DFT results

formula  symmetry  system  method  remark  result
monoclinic Ga2O3  -  calcium-tin pair (Ca_Ga–Sn_Ga)  PBE0  -  charge-state transition level (+/0) referenced to the VBM 0.85 eV
hexagonal SmH3  P-3c1, #165  (0001) slab, top layer 3 H, then H  DFT-r2SCAN  4f levels left out  isotropic surface stress f (tensile positive) 1.1 N/m